Simulation summary

When tetragonal Mn₂VF₆ (space group P4₂/mnm, no. 136) is calculated with r²SCAN, the formation energy is -2.94 eV per atom.
When PdV4S8 (space group I-4m2) is calculated with r²SCAN, the site magnetic moment (max.) is 1.32 μ_B, the magnetisation μ0M is 0.00 T, the spin polarization ratio at the Fermi energy (absolute value) is 0.0 % and the energy advantage of parallel spin alignment over the best alternative arrangement is -17 meV per magnetic atom.